First-principles data

We ran r²SCAN on Ca5Ge2P (Pbam, No. 55) and found that its cell volume per atom is 28 Å3/atom. We ran r²SCAN+rVV10 on Y5Ga2Sb2 (Cmce, No. 64) and found that its total spin mag. moment incl. SO coupling is 0.96 μB per formula unit. We ran r²SCAN on KDP-type NH6AsO4 and found that its hull distance is 34 meV per atom, its cohesive energy per atom is 3.68 eV per atom and its ρ is 2.36 g/cm3. When it is measured, the density is 2.311 g/cm³ (298 K). When Sc2MgPd4Sn (R-3m, No. 166) is calculated with r²SCAN, the DOS at E_F is 0.37 per eV per atom. When CoAl2F9 (C2/m) is calculated with r²SCAN+U, the largest spin magnetic moment in an atom-centered sphere is 3.20 Bohr magnetons. We ran r²SCAN+U on MgNi2O4 (Cmcm, No. 63) and found that its cell volume per atom is 9 Å3/atom. When LaPd12Bi3 (P4/mmm) is calculated with r²SCAN, the Im ε_inter at ħω = 3 eV is 13 and the Im ε_inter at ħω = 5 eV is 8.0. When Sc4PdGa (Cm) is calculated with r²SCAN, the bare plasma frequency ω_pl is 2.24 eV, the √⟨v_F²⟩ is 2.33 ×10⁵ m/s, the electrical resistivity times electron MFP is 26.6 ×10⁻¹⁶ Ω m², the ħω_p,min is 1.12 eV, the highest plasma frequency ω_p in any direction is 3.36 eV and the best-axis ρλ is 13.6 ×10⁻¹⁶ Ω m². When AgPd(BF4)2 (C2/m, No. 12) is calculated with r²SCAN, the E(VB) − E(VB−1) in the spin channel of the valence-band maximum is 0.21 eV and the absolute energy difference between the majority- and minority-spin VBMs is 0.64 eV. When BaCoPaO5 (C2/c, No. 15) is calculated with r²SCAN+U shifted to the HSE06 gap, the refractive index n for 589 nm light polarised at 27° to the c axis is 2.01, the n_b(589 nm) is 2.11 and the real part of the refractive index at 589 nm with the electric field 49° off the a axis is 2.12. When RbK2MnCl6 (P21/c) is calculated with r²SCAN+U+rVV10, the V_zz(Rb) is 3.21 ×10²¹ V/m², the rubidium electric field gradient (EFG) asymmetry parameter is 0.86, the Rb NQCC (absolute value) is 10.4 MHz, the highest pure quadrupole resonance frequency of rubidium is 5.78 MHz, the V_zz(K) is 1.15 ×10²¹ V/m² and the potassium electric field gradient (EFG) asymmetry parameter is 0.83. When patronite VS4 is calculated with r²SCAN+rVV10, the bulk modulus divided by modulus of rigidity is 2.00, the longitudinal acoustic velocity is 3.62 km/s, the shear wave velocity is 1.99 km/s, the v_m is 2.21 km/s, the Debye temperature θ_D is 239 K and the lower limit of lattice thermal conductivity is 0.55 W m-1 K-1. When Zr3Pd3Al2 (P63/mcm, No. 193) is calculated with r²SCAN, the smallest aluminum–aluminum separation d_min is 2.65 angstrom and the Zr–Pd nearest-neighbor distance is 2.71 angstrom. When LuCo3 (R-3m) is calculated with r²SCAN, the average Bader charge of Lu is 1.49 e and the average Bader charge of Co is -0.50 e. When U2Tc3Si5 (P4/mnc) is calculated with r²SCAN, the number of electrons in occupied 3p states per Si atom is 2.6 and the barycentre of the filled part of the Si 3p band referenced to the Fermi energy is -3.79 eV. We ran r²SCAN on Ba3Ga2Ge4 (C2/m, No. 12) and found that its 450 nm reflectance is 43 %, its 550 nm reflectance is 41 %, its 633 nm reflectance is 39 % and its 650 nm reflectance is 38 %. When Li2Mn3GeO8 (C2/m) is calculated with r²SCAN+U, the total magnetic moment per atom is 0.2 μ_B/atom. When Cs2Pb3Br8 (C2/m, No. 12) is calculated with r²SCAN shifted to the HSE06 gap + spin-orbit coupling, the direct absorption onset at α = 1 μm⁻¹ is 3.54 eV, the theoretical absorption edge offset above E_g is 0.16 eV, the direct absorption onset at α = 10 μm⁻¹ is 3.76 eV, the 589 nm absorption coefficient due to k-conserving transitions is 0.00 per μm and the ideal solar cell efficiency η (thickness L = 0.5 μm, direct absorption) is 1.3 %. We ran r²SCAN on LaAuIn2 (Cmcm, No. 63) and found that its ε_1 at 633 nm is -1.3 and its imaginary permittivity ε″ at 633 nm is 27. We ran r²SCAN on HfMoSb4 (Cm, No. 8) and found that its average Bader charge of Hf is 1.45 e, its average Bader charge of Mo is 0.37 e and its average Bader charge of Sb is -0.46 e. When Zn3O(SO4)2 (P21/m, No. 11) is calculated with r²SCAN, the b-axis hole effective mass is 1.8 mₑ, the effective hole mass along a direction tilted 13° from the normal to the a–b plane is 2.7 mₑ and the m_h at 13° to [100] is 6.1 mₑ. When Ti4FeIr3 (I4/mmm) is calculated with r²SCAN, the Ti–Fe nearest-neighbor distance is 2.64 angstrom and the Ti–Ir nearest-neighbor distance is 2.64 angstrom. When CsRbSr2Bi2 (P4mm, No. 99) is calculated with r²SCAN shifted to the HSE06 gap + spin-orbit coupling, the long-wavelength refractive index is 2.63, the high-frequency dielectric constant ε_∞ is 6.92, the refractive index at 589 nm is 3.28, the double refraction at long wavelengths is 0.018, the birefringence value (Δn) at λ = 589 nm is 0.133 and the direct absorption onset at α = 1 μm⁻¹ is 1.33 eV. When C12H8CdN4O2 (P21/c) is calculated with r²SCAN+rVV10, the formation energy per atom is -0.1 eV per atom.